First-principles data

* hexagonal lanthanum oxide (P-3m1, No. 164), La-vacancy-assisted migration of La-site Zn, path: the lowest for long-range travel within one plane, charge -4: GGA-PBEsol (remark: the pair may not be bound; a rival form or path lies close; not checked against measurements) pressure derivative of the migration barrier, dE_m/dP 5.9 Å3, dE_m/dε for in-plane biaxial strain, (001) plane (ε > 0 in tension) 116 meV/%, min. dE_m/dε over orientations (uniaxial stress ∥ [100], tensile ε > 0) -4 meV/%, (∂Em/∂ε)_max over orientations, uniaxial stress along [100], tension positive 57 meV/%
* OH⁻-mediated Si–O bond scission in the SiO2 model cluster Si(OH)F2-OSiH3 in water, extra explicit waters: 3, etchant: 1 M, mechanism: associative: DLPNO-CCSD(T)/CBS//B3LYP-D4 plus ωB97M-V/SMD solvation (remark: this method missed its lab check) Gibbs energy change ΔG for forming the prereaction complex from the separated reactants at 25 °C -38.4 kJ mol⁻¹, free energy of activation from the separated reactants to the first transition state at 25 °C (Si–O bond formation with 2 hydrogen transfers) 25.7 kJ mol⁻¹, Gibbs free energy of the intermediate (adduct) relative to the separated reactants at 25 °C -54.3 kJ mol⁻¹, relative free energy of TS2 at 25 °C (Si-O cleavage, separated reactants taken as zero) 8.7 kJ mol⁻¹, ΔGPC relative to isolated reactants (T = 25 °C) -42.4 kJ mol⁻¹